DFT results

## RbKCuP (P2₁/m, monoclinic)
PBEsol results
E_form: -0.30 eV atom⁻¹

## Cd₂MgSSe₂ (P-3m1, trigonal)
PET-OMAD-S (machine-learned potential) results
V/N: 20.8 Å3/atom

## Li7Ag2 (P-31m)
MS2 results
remark: doubtful: it includes the strain energy of another functional's geometry
E_form: -0.08 eV atom⁻¹

## Mn₂FeGa (P4/mmm, tetragonal)
WC results
DOS near E_F (about ±0.2 eV): 0.814 states/eV per atom
average v_F: 2.575 10⁵ m/s
spin polarisation in the vicinity of the Fermi level: 1.08 %
maximum spin magnetic moment on a single atom: 1.890 μB
spin-orbit-induced magnetic anisotropy energy (positive for an easy axis): 0.122 meV per atom
magneto-crystalline anisotropy energy (MAE) per volume (positive values favour an easy axis): 1.662 MJ/m³

## nickel monoxide (P3m1, trigonal)
r2SCAN results
DOS near E_F (about ±0.2 eV): 0.381 states/eV per atom
spin polarisation in the vicinity of the Fermi level: -99.98 %
maximum spin magnetic moment on a single atom: 1.657 μB
measured: NiO (rock salt, Fm-3m): ordered moment = 2 μB (for Ni)

## MnFe2Al (I4/mmm)
SevenNet-0 (machine-learned potential) results
E_form: -0.24 eV atom⁻¹

## PbZrTi₂O₇ (P2₁/m, monoclinic)
r2SCAN results
directional harmonic mean hole mass ⟨1/m_h*⟩⁻¹: 1.828 m_0

## CoFe (Cmme, orthorhombic), +2.25% shear, axes [010] and [100]
EAM (force field) results
strain energy E_s: 2.312 meV per atom
stress in shear: 2.897 GPa

## SmIr₃B (Pm-3m, cubic)
mBEEF results
remark: doubtful: it includes the strain energy of another functional's geometry
E_form: -0.24 eV atom⁻¹

## Pd2AlSn (P21/c), -2.4% uniaxial strain along [001]
PBEsol results
DOS near E_F (about ±0.4 eV): 0.273 states/eV per atom
stress along the uniaxial loading direction (positive for tension): -2.406 GPa

## Cd₅ZnSSe₅ (P3m1, trigonal), -3% biaxial strain parallel to (0001)
PBEsol results
electron band mass: 0.06 m_0

## Ca2PdPt5Al4 (Cmmm)
LDA results
calculated energy band gap: 0.00 eV

## W3VS8 (P-6m2)
rSCAN results
remark: doubtful: it includes the strain energy of another functional's geometry
E_form: -0.98 eV atom⁻¹

## C₇H₉NO₂S (P1, triclinic)
HSE06+D3(BJ) results
calculated energy band gap: 5.13 eV

## C₂H₇N₃O₂ (P-1, triclinic)
vdW-DF2 results
electron band mass: 3.21 m_0

## La₃Cu (Pnma, orthorhombic)
r2SCAN results
largest Cu–ligand distance in the first coordination shell: 3.056 Å

## Sr2UCu2S5 (C2/m), +2% uniaxial strain along [001]
PBEsol+SOC results
net magnetization: 0.17 Bohr magnetons per atom

## Lu₄AuCu₂Ga (R-3m, rhombohedral)
MACE-MPA-0 (machine-learned potential) results
lowest zone-center optical phonon frequency (negative if imaginary): 47.69 cm-1

## Ni₂HfGe₂ (I4/mmm, tetragonal)
SevenNet-l3i5 (machine-learned potential) results
K_0: 159 GPa

## VCu₇ (Fm-3m, cubic)
r2SCAN+rVV10 results
DOS near E_F (about ±0.2 eV): 0.436 states/eV per atom
spin polarisation in the vicinity of the Fermi level: -2.47 %
maximum spin magnetic moment on a single atom: 2.254 μB

## scandium orthotantalate (Cmmm, orthorhombic), [010] axis strained uniaxially by -1%
PBEsol results
largest Sc–ligand distance in the first coordination shell: 2.119 Å
mean lateral strain ε_lat: 0.131 %

## GaAl₅P₅As (P3m1, trigonal), -3.6% biaxial strain parallel to (0001)
HSE06 results
strain along the (0001) plane normal: 1.976 %

## Mg2Al (Pnma)
SevenNet-l3i5 (machine-learned potential) results
V/N: 20.8 Å3/atom

## corundum-type vanadium trioxide
PBEsol+DMFT results
maximum PM-phase persistent d-shell moment: 1.632 μB
largest instantaneous d-shell magnetic moment: 2.063 μB
quasi-particle mass in units of the bare band mass: 4.913